Computed values

| crystal | symmetry | case | method | remark | valence band maximum below the vacuum level [eV] |
|---|---|---|---|---|---|
| Ca3Al2O6 (101) | I4/mmm | 10.8 Å thick | LDA | - | 5.2 |
| CaMoO4 | I41/amd | (110) surface, 7.8 Å film | HSE06 | - | 8.7 |
| K2NaCrH6 (110) | Fm-3m | 11.4 Å thick | r²SCAN | - | 4.6 |
| AgInS2 | Pmn21 | (100) surface, 6.2 Å film | PBEsol+D3(BJ) | - | 5.8 |
| GeSi5 (10-11) | R32 | H-terminated 11.1 Å slab | LDA | - | 4.5 |
| HgZn2Te3 (11-20) | P3m1 | 6.6 Å thick | LDA | - | 5.4 |
| Ba2HfO4 (001) | I4/mmm | 20.0 Å thick | PBEsol | - | 3.8 |
| Mo3S2Se4 | - | neutral Se vacancy (site 1 of 4) in a sheet, 27-atom cell | HISS | doubtful | 5.9 |
| AgBi2Se3Cl (010) | P2_1/m | 10.2 Å thick | MS1 | - | 5.2 |
| SrCeN2 (11-20) | R-3m | 10.8 Å thick | TASK | - | 1.8 |
| RbMgAgTe2 | I-4m2 | (100) surface, 6.7 Å film | HISS+SOC | - | 4.2 |
| VPt3S2Se6 | Pm | freestanding sheet, number of layers: 2 | r2SCAN+D3(BJ) | - | 5.4 |
| CaMg5As4 | P-3m1 | (11-20) surface, 6.4 Å film | HISS | - | 5.1 |
| MgTl2Cl4 (001) | C2/m | 15.1 Å thick | r²SCAN | - | 6.4 |
| PtSSe | - | freestanding sheet | AM05 | doubtful | 6.3 |
| HgZn4S3Te2 (010) | Cm | 8.1 Å thick | r²SCAN | - | 5.8 |